DFT results

With r2SCAN+rVV10, we obtain for the reaction Te(C2H5)2(g) → TeC2H5* + C2H5* (dissociative adsorption; TeC2H5 goes to the In atom and C2H5 to the P atom) at two bonded surface atoms (bare In and bare P) on clean InP(110) surface (computational cell spanning 1.47 nm^2) (remark: charges from the smooth valence density) a total Bader charge of the atoms that came from the gas, at the transition state of 0.09 e and a Q_Bader (gas-derived atoms, adsorbed products) of -0.68 e. With r2SCAN+rVV10, we obtain for the etch step SF4(g) → F (on 1 Mg) + SF3 (on 2 Mg and 1 O), with the surface's Mg-O parted (SF4 breaking its S-F bond) on bare MgO(100) (1.41 nm² cell) (remark: charges from the smooth valence density) a combined Bader charge of the atoms originally in the gas phase, with the products still adsorbed of -0.44 e.